Q: What does r2SCAN give for the (01-12) surface of delafossite YCuO2 (space group R-3m) (ending in O over YCu)?
A: The surface energy per unit area is 0.81 J/m².